{"formula": "amorphous phase of InGaZnO4 (270 K/ps quench)", "case": "In atom (bonded to 5 O at 2.06 to 2.22 Å), defect-free quenched configuration #2", "xc": "r2SCAN", "remark": "such values missed their lab check, which had only other elements; a learned potential made the glass", "¹¹⁵In quadrupolar coupling constant C_Q [MHz]": 259, "EFG tensor asymmetry": 0.47}